Simulation summary

TiCu5 (F-43m) was studied in the RPA on formation and cohesion (on r2SCAN's orbitals) (remark: from hcp Ti), where its formation energy from exact exchange plus RPA correlation (EXX+RPA) equals 0.00 eV per atom.
Within r2SCAN+rVV10, Y₂Rh₃AuHg₂ (No. 47) is found to have a volume per atom of 18.1 Å³ per atom.
Within DFT-r2SCAN, the (1 1 2) CrCoSi surface (No. 62) is found to have a specific surface energy of 2.37 J/m2.
Within r2SCAN+U, NiGaO₃ (No. 160) is found to have a volumetric mass density of 5.85 g/cc, an energy relative to the most stable decomposition products of 166 meV per atom and a DOS at EF of 0.28 per eV per atom.
Sc3MgFeCo (R3m) was studied in DFT-r2SCAN, where its volumetric mass density equals 4.03 g/cc, its energy relative to the most stable decomposition products equals 219 meV per atom, its cohesive energy equals 3.84 eV per atom and its DOS at EF equals 0.63 per eV per atom.
the (011̄8) Ag₂TaSbO₆ surface (No. 148) was studied in DFT-r2SCAN, where its ionization potential equals 6.46 eV.
Within r2SCANh, HfTaN₃ (No. 62) is found to have a heat of formation of -1.48 eV per atom.
Y₂Mg₃P₄ (No. 166) was studied in r2SCAN+rVV10, where its net spin moment equals 0.00 μB/atom.
the (1 1 0) Re₃HSe₄ surface (No. 12) was studied in r2SCAN+rVV10, where its ionization potential equals 5.50 eV.
MgScNH₂ (No. 156) was studied in AFQMC on cohesion (against r2SCAN), where its AFQMC correction to the cohesive energy equals -0.08 eV per atom.
Within DFT-r2SCAN, ScHf₂N (No. 11) is found to have a volume per atom of 17.4 Å³ per atom.
BiPdIr₂O₆ (No. 65) was studied in DFT-r2SCAN, where its volume per atom equals 12.1 Å³ per atom.